First-principles data

Within RPA@r2SCAN, SrNiZnGa (space group R3m) is found to have a ΔH_f of -0.30 eV/atom.
Within PET-OMAD-S (machine-learned potential), Lu2ZrN3 (space group P-3m1) is found to have a ΔH_f of -1.79 eV/atom.
Within optB86b-vdW, Mg2ZnCdSn2O8 (space group Imm2) (remark: doubtful: it includes the strain energy of another functional's geometry) is found to have a ΔH_f of -2.06 eV/atom.
Within DFT (PBEsol), CoAuIn3 (space group P3m1) is found to have a ΔH_f of -0.07 eV/atom.
Within WC, Li5Pt (space group P4/mmm) is found to have a ΔH_f of -0.20 eV/atom.
Within HSE06 hybrid DFT, HfSiS4 (space group I4_1/amd) is found to have a ΔH_f of -1.10 eV/atom.
NiPd2In3 (space group P-3m1) was studied in r2SCAN+rVV10, where its ΔH_f equals -0.41 eV/atom.
Within RPA@r2SCAN, calcium thioaluminate (CaAl2S4) (space group R-3m) is found to have a ΔH_f of -1.67 eV/atom.
Sn2Cd2Se3Te (space group Pm) was studied in HSE06 hybrid DFT, where its ΔH_f equals -0.41 eV/atom.
ZnAlGaSe3Te (space group P1) was studied in DFT (PBEsol), where its ΔH_f equals -0.61 eV/atom.
Within MACE-MPA-0 (machine-learned potential), Hf2RhAl3 (space group R-3m) is found to have a ΔH_f of -0.69 eV/atom.
Mg2CoAg (space group P4/mmm) was studied in r2SCAN meta-GGA (remark: doubtful: a missing or small moment may come from starting with too little spin, or none), where its ΔH_f equals 0.08 eV/atom.
Within r2SCAN+rVV10, NbSn2S2Se4 (space group P3m1) is found to have a ΔH_f of -0.64 eV/atom.
Within DFT-LDA, Sc2SnTe (space group R3m) is found to have a ΔH_f of -0.88 eV/atom.
NaLi2PBr6 (space group R-3) was studied in HSE06 hybrid DFT, where its ΔH_f equals -1.12 eV/atom.
InGa3N3As (space group P3m1) was studied in DFT-LDA (remark: doubtful: it includes the strain energy of another functional's geometry), where its ΔH_f equals -0.39 eV/atom.
Within r2SCAN+SOC, Ga3PAsSb (space group P3m1) is found to have a ΔH_f of -0.34 eV/atom.
Within HSE06 hybrid DFT, TaRu3Al2 (space group Cmmm) is found to have a ΔH_f of -0.93 eV/atom.
BiPTe2I2 (space group Pm) was studied in rVV10, where its ΔH_f equals -0.31 eV/atom.
SrPtGa2Si (space group I4mm) was studied in HSE06 hybrid DFT (remark: doubtful: it includes the strain energy of another functional's geometry), where its ΔH_f equals -0.73 eV/atom.
Cu2HgIn2Se5 (space group Cm) was studied in r2SCAN meta-GGA, where its ΔH_f equals -0.49 eV/atom.
Within optB86b-vdW, CdPt5P (space group P4/mmm) is found to have a ΔH_f of -0.33 eV/atom.
Within PET-OMAD-S (machine-learned potential), Nb3V2Zn (space group Cmmm) is found to have a ΔH_f of 0.03 eV/atom.
RhPt3 (space group Pmmm) was studied in DFT (PBEsol), where its ΔH_f equals -0.01 eV/atom.
MgHfAg4 (space group Cmmm) was studied in optB88-vdW, where its ΔH_f equals -0.13 eV/atom.
Ti3MoGe2 (space group P-3m1) was studied in r2SCAN meta-GGA, where its ΔH_f equals -0.54 eV/atom.
In3BAs3Sb (space group Pmm2) was studied in r2SCAN meta-GGA, where its ΔH_f equals -0.05 eV/atom.
Within DFT (PBEsol), KBi2NbO6 (space group C2/m) is found to have a ΔH_f of -1.89 eV/atom.
BaAuZn2Ga (space group I4mm) was studied in vdW-DF3-opt1 (remark: doubtful: it includes the strain energy of another functional's geometry), where its ΔH_f equals -0.44 eV/atom.
TiZrGe (space group Pmm2) was studied in r2SCAN meta-GGA, where its ΔH_f equals -0.65 eV/atom.
Cd2Hg2S3Te (space group Pm) was studied in r2SCAN meta-GGA, where its ΔH_f equals -0.47 eV/atom.
Sn2Te5 (space group C2/m) was studied in HSE06 hybrid DFT, where its ΔH_f equals -0.10 eV/atom.